Calculated properties

compound, space group, system, method, remark, highest zone-center phonon [cm-1]
ordered AlAs0.25Sb0.75, Pmm2, -, r2SCAN+D4, without LO-TO splitting, 358
CaZn3Se4, Pm, -, DFT-PBEsol, without LO-TO splitting, 257
ordered AlP0.6Sb0.4, I-4m2, -, DFT-PBEsol, without LO-TO splitting, 419
GeSi8C, R3m, +1% (10-10) biaxial strain, PET-OMat-S (machine-learned potential), without LO-TO splitting, 717
TiVW, I4mm, -, DFT-r2SCAN, without LO-TO splitting, 281
VPd7, I4/mmm, -, DFT-HSE06, without LO-TO splitting, 238
Nb2RuAg, P4/mmm, -, HISS, without LO-TO splitting, 260
BaAlGaB2O7, R3, +1.2% uniaxial strain along [11-20], DFT-r2SCAN, without LO-TO splitting, 1304